Calculated properties

r2SCAN+rVV10 run on Pd5GeTe2 [I4/mmm] finished: volume = 19.0 Å3/atom
r²SCAN run on Ba2Pd2Al [Fdd2] finished: volume = 27.3 Å3/atom
r²SCAN run on sulvanite-type Cu3TaSe4 finished: volume = 22.7 Å3/atom
r2SCAN+U run on CuCr2O7 [Cmcm] finished: volume = 15.6 Å3/atom